Computed values

With HSE06, we obtain for a neutral titanium-on-silicon antisite defect (Ti(Si)) (next to 2 Si, 4 Ta and 2 V) in VTa2TiSi8 (C2, #5) (36-atom cell, μi = μi(pure element)) (remark: doubtful: it includes the strain energy of another functional's geometry) a ΔEf of -0.24 eV. Calculations on a neutral nickel-on-zinc antisite defect (Ni(Zn)) (next to 10 Zn) in Zn11NiY (P-1, #2) (26-atom cell, μi = μi(pure element)) with r2SCAN yield a ΔEf of -0.39 eV. With r2SCAN, we obtain for a neutral tantalum-on-tungsten antisite defect (Ta(W)) in WTa2CN2 (P3m1, #156) (24-atom cell, μi = μi(pure element)) a ΔEf of -0.96 eV. With PET-OMAD-S (machine-learned potential), we obtain for a neutral ruthenium-on-indium antisite defect (Ru(In)) in In2Ru (P4/mmm, #123) (In-rich limit, 24-atom supercell) a ΔEf of 2.62 eV. With r2SCAN+D3(BJ)-ATM, we obtain for a neutral native copper interstitial (Cu(i)) in AlCu2Hf (P63/mmc, #194) (32-atom cell, μi = μi(pure element)) a ΔEf of 0.26 eV. With r2SCAN+SOC, we obtain for a neutral carbon interstitial (C(i)) in ordered Hf0.75Ti0.25Ir3 (P4/mmm, #123) (32-atom cell, μi = μi(pure element)) (remark: doubtful: it includes the strain energy of another functional's geometry) a ΔEf of 0.36 eV. Calculations on a neutral zinc-on-beryllium antisite defect (Zn(Be)) in ZnBe2BaB2O6F2 (P-3, #147) (42-atom cell, μi = μi(pure element)) with HSE06 (remark: doubtful: it includes the strain energy of another functional's geometry) yield a ΔEf of 3.62 eV. Calculations on a neutral sulfur-site vacancy (V(S)) in AlAgGeS4 (I-4, #82) (35-atom cell, μi = μi(pure element)) with SCAN+rVV10 (remark: doubtful: it includes the strain energy of another functional's geometry) yield a ΔEf of 2.53 eV. With r2SCAN+D3(BJ), we obtain for a neutral Li interstitial in V3O7 (Pmmn) (40-atom cell, V-rich) (remark: doubtful: it includes the strain energy of another functional's geometry) a ΔEf of -3.20 eV. With SevenNet-0 (machine-learned potential), we obtain for a neutral Rb interstitial in CsRbPdS2 (Imm2) (35-atom cell, from the pure elements) a ΔEf of 1.08 eV. With LDA, we obtain for a neutral molybdenum-site vacancy (V(Mo)) (site 2 of 4) in Mo7Ti (P2/m, #10) (Mo-rich limit, 32-atom supercell) (remark: doubtful: it includes the strain energy of another functional's geometry) a ΔEf of 3.95 eV. With rVV10, we obtain for a neutral nickel-on-indium antisite defect (Ni(In)) (9-fold site) in In5NiLa3 (P31m, #157) (27-atom cell, μi = μi(pure element)) (remark: doubtful: it includes the strain energy of another functional's geometry) a ΔEf of 0.24 eV.